Computed values

GaN, Be(Ga)–Mn(Ga) center, charge -1, spin 2, about Cs symmetry, nucleus: Ga with 4 N at 1.95 to 1.96 Å, 3.18 Å from the atom with the most spin by r2SCAN on HSE06 geometries (remark: the isotropic part lacks core polarization; in a test radical the isotropic part was over 25% off the all-electron value) => isotropic hyperfine parameter a(⁶⁹Ga) 12.2 MHz, ⁶⁹Ga anisotropic hyperfine parameter b (A∥ = a + 2b) 0.70 MHz